{"compound": "orthorhombic TaFeB2 (tantalum iron boride)", "space_group": "Pnma", "method": "DFT-r2SCAN", "elastic constant C44 [GPa]": 225, "elastic constant C55 [GPa]": 163, "elastic constant C66 [GPa]": 227}
{"compound": "Cu2NiSe2", "space_group": "Ibam", "method": "DFT-HSE06", "max abs(m) in Ni atomic spheres [μ_B]": 0.89}
{"compound": "tetragonal GdOsRhSi2 (gadolinium osmium rhodium silicide)", "space_group": "I-4m2", "method": "DFT-r2SCAN", "formation energy from the elements [eV/atom]": -0.99}
{"compound": "rhombohedral NiPt3O8 (nickel platinum oxide)", "space_group": "R-3m", "method": "r2SCAN+rVV10", "electron effective mass in the ab plane [m0]": 3.3, "m_e*[001] [m0]": 2.7}
{"compound": "Hf2CN", "space_group": "P4/mmm", "method": "DFT-r2SCAN", "V_zz(C) [×10²¹ V/m²]": 0.15, "asymmetry parameter η of the C EFG tensor": 0.00, "V_zz(N) [×10²¹ V/m²]": -0.43, "asymmetry parameter η of the N EFG tensor": 0.00, "N NQCC (absolute value) [MHz]": 0.210, "highest N NQR frequency [MHz]": 0.158}
{"compound": "trigonal TlAlGeO4", "space_group": "P31c", "method": "DFT-r2SCAN", "per-atom electron population of the occupied Ge(4s) states": 0.5, "centre of gravity of the occupied Ge 4s states with respect to the top of the valence band [eV]": -7.45, "per-atom electron population of the occupied Ge(4p) states": 1.0, "centre of gravity of the occupied Ge 4p states with respect to the top of the valence band [eV]": -4.32, "per-atom electron population of the occupied O(2p) states": 5.1, "centre of gravity of the occupied O 2p states with respect to the top of the valence band [eV]": -2.34}
{"compound": "tetragonal intermetallic HfNbZn2", "space_group": "P4/mmm", "method": "DFT-r2SCAN", "mean Hf Bader volume [Å³]": 15.1, "mean Nb Bader volume [Å³]": 17.8, "mean Zn Bader volume [Å³]": 17.0}
{"compound": "triclinic RbTeS3", "space_group": "P-1", "method": "r2SCAN+rVV10", "Pugh's ductility index (B/G)": 1.80, "speed of longitudinal sound waves [km s⁻¹]": 2.68, "v_t [km s⁻¹]": 1.52, "average sound speed v_avg [km s⁻¹]": 1.69, "θ_Debye [K]": 163, "κ_ph,min [W m-1 K-1]": 0.34}
{"compound": "monoclinic RbUO3F", "space_group": "P2_1/m", "method": "DFT-HSE06", "theoretical E_g [eV]": 3.88}
{"compound": "Na2MnCl6", "space_group": "R-3", "method": "r2SCAN+U+rVV10", "absolute difference between majority- and minority-spin VBM energies [eV]": 0.12, "energy separation between the spin-up and spin-down conduction band minima [eV]": 1.88}
{"compound": "WMoTeSe2S", "space_group": "P3m1", "method": "r2SCAN+rVV10", "mean Bader effective charge Q_B of W [e]": 0.91, "mean Bader effective charge Q_B of Mo [e]": 1.21, "mean Bader effective charge Q_B of Te [e]": -0.31, "mean Bader effective charge Q_B of Se [e]": -0.56, "mean Bader effective charge Q_B of S [e]": -0.69}
{"compound": "monoclinic AlNSeBr3", "space_group": "P2_1/c", "method": "r2SCAN+rVV10 shifted to the HSE06 gap", "theoretical absorption edge offset above E_g [eV]": 0.06, "direct absorption onset at α = 10 μm⁻¹ [eV]": 2.74, "direct optical absorption coefficient α at λ = 589 nm [per μm]": 0.00, "ideal PCE at 0.5 μm absorber thickness (direct transitions only) [%]": 8.4}
{"compound": "Li2VF6", "space_group": "P42/mnm", "method": "r2SCAN+U", "Curie–Weiss temperature [K]": 0.66}
{"compound": "orthorhombic intermetallic Hf2IrPt", "space_group": "Cmcm", "method": "DFT-r2SCAN", "per-atom electron population of the occupied Hf(5d) states": 2.9, "occupied Hf 5d band center relative to the Fermi level [eV]": -3.38, "per-atom electron population of the occupied Ir(5d) states": 8.0, "occupied Ir 5d band center relative to the Fermi level [eV]": -3.46, "per-atom electron population of the occupied Pt(5d) states": 8.8, "occupied Pt 5d band center relative to the Fermi level [eV]": -4.36}
{"compound": "orthorhombic intermetallic CaPd3In5", "space_group": "Cmcm", "method": "DFT-r2SCAN", "Fermi-level density of states [per eV per atom]": 0.35}
{"compound": "TlMnP3O9", "space_group": "Pnma", "method": "r2SCAN+U", "magnetic moment per atom [μB per atom]": 0.00}
{"compound": "tetragonal intermetallic Zr2MnAg", "space_group": "P4/mmm", "method": "DFT-r2SCAN", "mean Bader effective charge Q_B of Zr [e]": 0.93, "mean Bader effective charge Q_B of Mn [e]": -0.79, "mean Bader effective charge Q_B of Ag [e]": -1.07}
{"compound": "orthorhombic intermetallic PdIn6Sn2", "space_group": "Amm2", "method": "DFT-r2SCAN", "Fermi-level DOS including spin-orbit effects [per eV per atom]": 0.43}
{"compound": "trigonal KBaScF6 (potassium barium scandium fluoride)", "space_group": "P-31c", "method": "DFT-r2SCAN", "E(VB) − E(VB−1) [eV]": 0.00}
{"compound": "Cd2TeS", "space_group": "P-4m2", "method": "r2SCAN+rVV10 shifted to the HSE06 gap", "long-wavelength limit of the optical refractive index n_∞": 2.53, "ε_∞": 6.40, "refractive index at 589 nm": 2.70, "double refraction at long wavelengths": 0.014, "589 nm birefringence": 0.105, "direct absorption onset at α = 1 μm⁻¹ [eV]": 1.43}
{"compound": "monoclinic intermetallic Zr2Cr3Mn", "space_group": "C2/m", "method": "DFT-r2SCAN", "per-atom electron population of the occupied Zr(4d) states": 3.1, "occupied Zr 4d band center relative to the Fermi level [eV]": -1.70, "per-atom electron population of the occupied Cr(3d) states": 5.0, "occupied Cr 3d band center relative to the Fermi level [eV]": -1.93, "per-atom electron population of the occupied Mn(3d) states": 5.6, "occupied Mn 3d band center relative to the Fermi level [eV]": -2.65}
{"compound": "RbPuTiBr6", "space_group": "Cc", "method": "r2SCAN+U+rVV10", "N_v at 300 K [cm^-3]": 7.1e+20, "energy offset ΔE to the next same-spin valence band [eV]": 0.00, "depth of the opposite-spin valence-band top below the VBM [eV]": 2.41}
{"compound": "monoclinic Ca2Ir3O8 (calcium iridium oxide)", "space_group": "C2/m", "method": "DFT-r2SCAN", "hole mass along the b-axis [m0]": 2.1, "hole effective mass m_h* at 3° from [001] [m0]": 8.1, "hole effective mass m_h* at 3° from the (100) normal [m0]": 17}
{"compound": "La2RuAgZn", "space_group": "P21/m", "method": "DFT-r2SCAN", "V_zz(Zn) [×10²¹ V/m²]": -5.86, "asymmetry parameter η of the Zn EFG tensor": 0.11, "Zn NQCC (absolute value) [MHz]": 17.3, "highest Zn NQR frequency [MHz]": 5.17}